DFT results

Calculations on gaseous Rh(CO)(CNMe) (name: carbonyl(methyl isocyanide)rhodium) with ωB97X-D3(BJ) yield a min. Rh-C distance (centre to ligand) of 1.899 Å, a longest Rh(center)–C(ligand) distance of 2.018 Å and an angle C-Rh-C of 180 deg. With ωB97X-D3(BJ), we obtain for gaseous Rh(C5Me5)(CO)⁺ (doublet, cation of: carbonyl(pentamethylcyclopentadienyl)rhodium) a min. Rh-C distance (centre to ligand) of 1.954 Å, a longest Rh(center)–C(ligand) distance of 2.243 Å and a C-Rh-C5Me5 angle of 131 degrees. With ωB97X-D3(BJ), we obtain for gaseous RhCp(NH3)⁺ (doublet, cation of: ammine(cyclopentadienyl)rhodium) a min. Rh-C distance (centre to ligand) of 2.143 Å, a longest Rh(center)–C(ligand) distance of 2.230 Å, a d(Rh–N) of 2.142 Å and a Cp(centroid)–Rh–N of 137 deg. With ωB97X-D3(BJ), we obtain for gaseous RhCp(CNMe)⁻ (doublet, anion of: (cyclopentadienyl)(methyl isocyanide)rhodium) a min. Rh-C distance (centre to ligand) of 1.811 Å, a longest Rh(center)–C(ligand) distance of 2.361 Å and a C–Rh–Cg angle (Cg = Cp ring centroid) of 154 deg.